Calculated properties

- amorphous HfO2 with 6.7 OH per nm², then with OH replaced by Cl at 6.7 per nm², recoil ejection of HfCl from the surface, collective outward-normal kick to HfCl, 2 Hf-O and 3 Hf-Cl surface bonds, Hf 2.37 Å below the highest atom, 1.19 nm² cell, 0 K: r²SCAN molecular dynamics (remark: not checked against measurements; may be off, as the trajectory didn't conserve energy well; a learned potential made the glass; the threshold for a recoil of one of its atoms alone could be quite different) recoil ejection threshold for Hf leaving as HfCl2O 15.0 eV